{"compound": "aluminum substituting for gallium near the interface of amorphous Al₂O₃ on amorphous InGa₃Zn₂O₈", "system": "a-InGa₃Zn₂O₈ side, 2.1 Å from interface 1, site with 4 O nearest neighbors", "method": "HISS", "remark": "one site in one model; shallow levels aren't counted", "stable charge state across the a-InGa₃Zn₂O₈ band gap [e]": 0.00}